{"formula": "orthorhombic Sn2PbZn3As2P4", "sg": "I2_12_12_1", "xc": "PBEsol", "remark": "doubtful: it includes the strain energy of another functional's geometry", "E_f [eV/atom]": -0.07}
{"formula": "Hf6C5N", "sg": "C2/m", "xc": "LDA", "remark": "doubtful: it includes the strain energy of another functional's geometry", "E_f [eV/atom]": -1.27}
{"formula": "monoclinic SnSi3O8", "sg": "P2", "xc": "PBE", "remark": "doubtful: it includes the strain energy of another functional's geometry", "E_f [eV/atom]": -2.20}
{"formula": "K3ZnHg2Sb3", "sg": "R32", "xc": "PBE", "E_f [eV/atom]": -0.37}
{"formula": "Cs2Pd2PtSe4", "sg": "Fmmm", "xc": "LDA", "E_f [eV/atom]": -0.74}
{"formula": "LiI3O8", "sg": "P-4", "xc": "r2SCAN", "E_f [eV/atom]": -0.59}
{"formula": "VNbO4", "sg": "I-4m2", "xc": "PBE", "E_f [eV/atom]": -2.50}
{"formula": "Sn2TeSe3", "sg": "C2/m", "xc": "LDA", "E_f [eV/atom]": -0.25}
{"formula": "rhombohedral gold gallium sulfide (AuGaS2)", "sg": "R3m", "case": "sheet, 1-layer", "xc": "PBE+D3(BJ)", "E_f [eV/atom]": -0.21}
{"formula": "1T-PtSe2", "xc": "MACE-MPA-0 (machine-learned potential)", "remark": "doubtful: it includes the strain energy of another functional's geometry", "E_f [eV/atom]": -0.35}
{"formula": "Cd3F2Br3Cl", "sg": "Fmm2", "xc": "PET-MAD-S 1.6 (machine-learned potential)", "E_f [eV/atom]": -1.48}
{"formula": "trigonal HgCdSeTe", "sg": "P3m1", "xc": "r²SCAN+rVV10", "remark": "doubtful: it includes the strain energy of another functional's geometry", "E_f [eV/atom]": -0.36}